Crystal  Symmetry  Functional  Ratio of absorption cross-section to particle volume for a small sphere suspended in water at wavelengths of 400 to 700 nm [μm²/μm³]  Ratio of absorption cross-section to particle volume for a small sphere suspended in water at wavelengths of 700 to 1350 nm [μm²/μm³]
RhIr₇ intermetallic  Fm3̄m, no. 225  r2SCAN meta-GGA  6.8  1.8
Ca₂Mg₁₇ intermetallic  R3̄m, no. 166  r2SCAN meta-GGA  8.9  2.3
ordered Zr₀.₈Ti₀.₂Fe  P4/mmm, no. 123  r2SCAN meta-GGA  13  6.7
hafnium titanium niobium nitride (Hf₂TiNbN)  P4/mmm, no. 123  r2SCAN meta-GGA  15  5.0
ordered Sr₀.₅Ca₀.₅AuAs  P3̄m1, no. 164  r2SCAN meta-GGA  11  3.0
BaPt2P2  I4/mmm  r2SCAN meta-GGA  23  8.9
ordered Sc₃AsTe₁.₅S₀.₅  C2/m, no. 12  r2SCAN meta-GGA  14  11
zirconium iridium sulfide (Zr₃IrS)  Cmcm, no. 63  r2SCAN meta-GGA  17  4.3
LaIrAsO  P4/nmm  r2SCAN meta-GGA  11  6.5
YGa2Bi  P4/mmm  r2SCAN meta-GGA  11  2.6
Y₆Rh₂Al intermetallic  Immm, no. 71  r2SCAN meta-GGA  18  5.2
iron nickel silicide (FeNi₉Si₂)  P4/mmm, no. 123  r2SCAN meta-GGA  14  2.7